{"compound": "NaAgCrF6", "space_group": "C2/c", "method": "r²SCAN+U", "density [g/cm³]": 4.19, "energy above competing phases [meV/atom]": 15, "states at Fermi level [per eV per atom]": 0.14}